formula, case, theory, remark, result
"amorphous multicomponent oxide with In, Ga and Zn cations in a mole ratio of 2:1:2", "O atom (bonded to 2 In and 2 Ga at 1.83 to 2.58 Å), defect-free, quenched sample 5", r²SCAN with semicore states, such values missed their lab check; a learned potential made the glass, ¹⁷O quadrupolar coupling constant C_Q 4.35 MHz
In-Ga-O in the amorphous phase (In:Ga at. ratio 2:1), "O atom (bonded to 2 In and 2 Ga; 2.38 Å from the defect) at interstitial H (charge -1; as H on metal; nearest metals Ga at 1.7 Å, In at 2.2 Å, In at 2.8 Å, Ga at 2.9 Å and Ga at 3.1 Å)", HSE06 on r²SCAN geometries, such values missed their lab check; a learned potential made the glass; the structure isn't a minimum in HSE06; usually not the lowest form at this charge, ¹⁷O quadrupolar coupling constant C_Q -2.93 MHz
In-Ga-O in the amorphous phase (In:Ga at. ratio 1:2), "O atom (bonded to 1 In and 2 Ga; to 2 In and 2 Ga without the defect; 3.15 Å from the defect) at interstitial H (charge +1; as a hydroxyl; nearest metals Ga at 2.4 Å, Ga at 2.5 Å, In at 3.0 Å, Ga at 3.2 Å and Ga at 3.3 Å)", LAK on r²SCAN geometries, such values missed their lab check; a learned potential made the glass; includes a lasting rearrangement of the glass, ¹⁷O quadrupolar coupling constant C_Q 4.19 MHz
In-Zn-O in the amorphous phase (In:Zn at. ratio 2:1), "O atom (bonded to 3 In at 2.07 to 2.21 Å), defect-free, quenched sample 6", LAK on r²SCAN geometries, such values missed their lab check; a learned potential made the glass, ¹⁷O quadrupolar coupling constant C_Q 4.63 MHz
amorphous InGaZnO4, "O atom (bonded to 2 In and 1 Zn; 3.38 Å from the defect) at an O vacancy holding one H (charge -1; as H on metal; the missing O was bonded to 1 In, 1 Ga and 1 Zn; nearest metals Zn at 1.7 Å, In at 1.9 Å, Ga at 2.3 Å, Ga at 2.6 Å and Ga at 3.1 Å)", LAK on r²SCAN geometries, "such values missed their lab check; a learned potential made the glass; it may ionize in a larger cell; metals trap two of the electrons, and in HSE06 such forms are almost never as stable as charge +1", ¹⁷O quadrupolar coupling constant C_Q 4.80 MHz
amorphous In-Ga-Zn oxide (In:Ga:Zn = 1:4:1), "O atom (bonded to 2 Ga and 2 Zn; 3.16 Å from the defect) at an O vacancy holding one H (charge -1; as H on metal; the missing O was bonded to 2 Ga and 1 Zn; nearest metals Zn at 1.6 Å, Ga at 1.7 Å, Ga at 1.9 Å, Ga at 3.2 Å and Ga at 3.2 Å)", LAK on r²SCAN geometries, "such values missed their lab check; a learned potential made the glass; metals trap two of the electrons, and in HSE06 such forms are almost never as stable as charge +1", ¹⁷O quadrupolar coupling constant C_Q -2.83 MHz
In-Zn-O in the amorphous phase (In:Zn at. ratio 1:5), "O atom (bonded to 4 Zn; 3.66 Å from the defect) at an O vacancy (charge 0; the missing O was bonded to 1 In and 3 Zn; nearest metals Zn at 1.7 Å, Zn at 1.9 Å, Zn at 2.0 Å, In at 2.6 Å and Zn at 3.1 Å)", LAK on r²SCAN geometries, "such values missed their lab check; a learned potential made the glass; it may ionize in a larger cell; the sign means little, as η is near 1", ¹⁷O quadrupolar coupling constant C_Q 2.67 MHz
Ga-Zn-O in the amorphous phase (Ga:Zn at. ratio 5:1), "O atom (bonded to 2 Ga and 2 Zn at 1.86 to 2.16 Å), defect-free, quenched sample 8", r²SCAN with semicore states, such values missed their lab check; a learned potential made the glass, ¹⁷O quadrupolar coupling constant C_Q 2.56 MHz
In-Ga-O in the amorphous phase (In:Ga at. ratio 3:1), "O atom (bonded to 3 In and 1 Ga; 2.23 Å from the defect) at an O vacancy (charge +2; the missing O was bonded to 2 In and 2 Ga; nearest metals Ga at 2.2 Å, Ga at 2.3 Å, In at 2.3 Å, In at 2.4 Å and Ga at 3.6 Å)", LAK on r²SCAN geometries, such values missed their lab check; a learned potential made the glass, ¹⁷O quadrupolar coupling constant C_Q 2.80 MHz
"amorphous multicomponent oxide with In, Ga and Zn cations in a mole ratio of 1:3:6", "O atom (bonded to 4 Zn; 3.49 Å from the defect) at an O vacancy with one H 2.5 Å away (charge -1; as H on metal; the missing O was bonded to 1 Ga and 2 Zn; the metals nearest to the vacant site are Zn at 1.3 Å, Ga at 1.7 Å, Ga at 2.8 Å, Zn at 2.9 Å and Zn at 3.4 Å)", HSE06 on r²SCAN geometries, "such values missed their lab check; a learned potential made the glass; metals trap two of the electrons, and in HSE06 such forms are almost never as stable as charge +1", ¹⁷O quadrupolar coupling constant C_Q 0.85 MHz
Ga-Zn-O in the amorphous phase (Ga:Zn at. ratio 1:1), "O atom (bonded to 3 Ga; 3.28 Å from the defect) at an O vacancy (charge +2; the missing O was bonded to 2 Ga and 1 Zn; nearest metals Zn at 2.0 Å, Ga at 2.2 Å, Ga at 2.9 Å, Zn at 3.3 Å and Ga at 3.5 Å)", HSE06 on r²SCAN geometries, such values missed their lab check; a learned potential made the glass, ¹⁷O quadrupolar coupling constant C_Q 6.27 MHz
"amorphous multicomponent oxide with In, Ga and Zn cations in a mole ratio of 2:3:1", "O atom (bonded to 3 In, 1 Ga and 1 Zn; to 1 In, 1 Ga and 1 Zn without the defect; 2.62 Å from the defect) at an O vacancy with one H 4.2 Å away (charge -1; as H on metal; the missing O was bonded to 2 In and 2 Ga; the metals nearest to the vacant site are In at 1.6 Å, Zn at 1.8 Å, Ga at 1.9 Å, Ga at 3.1 Å and Ga at 3.6 Å)", DFT (r2SCAN), "such values missed their lab check; a learned potential made the glass; it may ionize in a larger cell; metals trap two of the electrons, and in HSE06 such forms are almost never as stable as charge +1", ¹⁷O quadrupolar coupling constant C_Q 3.01 MHz; quadrupolar asymmetry parameter η_Q 0.50
amorphous Ga2O3, "O atom (bonded to 3 Ga; 2.90 Å from the defect) at an O vacancy with one H 2.9 Å away (charge -1; as H on metal; the missing O was bonded to 3 Ga; the metals nearest to the vacant site are Ga at 1.3 Å, Ga at 1.6 Å, Ga at 2.6 Å, Ga at 3.5 Å and Ga at 3.5 Å)", HSE06 on r²SCAN geometries, such values missed their lab check; a learned potential made the glass; metals trap two of the electrons, ¹⁷O quadrupolar coupling constant C_Q 5.37 MHz
Ga-Zn-O in the amorphous phase (Ga:Zn at. ratio 2:1), "O atom (bonded to 3 Ga; 3.11 Å from the defect) at an O vacancy (charge +2; the missing O was bonded to 2 Ga and 1 Zn; nearest metals Zn at 2.4 Å, Ga at 2.5 Å, Ga at 2.8 Å, Ga at 2.9 Å and Zn at 3.3 Å)", LAK on r²SCAN geometries, "such values missed their lab check; a learned potential made the glass; the sign means little, as η is near 1", ¹⁷O quadrupolar coupling constant C_Q 3.88 MHz
Ga-Zn-O in the amorphous phase (Ga:Zn at. ratio 1:2), "O atom (bonded to 1 Ga and 3 Zn at 1.88 to 2.07 Å), defect-free, quenched sample 7", LAK on r²SCAN geometries, such values missed their lab check; a learned potential made the glass, ¹⁷O quadrupolar coupling constant C_Q -2.42 MHz
In-Ga-O in the amorphous phase (In:Ga at. ratio 1:5), "O atom (bonded to 2 In and 2 Ga; 3.34 Å from the defect) at an O vacancy holding one H (charge +1; as H on metal; the missing O was bonded to 3 Ga; nearest metals Ga at 1.7 Å, Ga at 2.1 Å, Ga at 2.2 Å, Ga at 3.4 Å and Ga at 3.6 Å)", LAK on r²SCAN geometries, such values missed their lab check; a learned potential made the glass; the structure isn't a minimum in HSE06, ¹⁷O quadrupolar coupling constant C_Q -2.27 MHz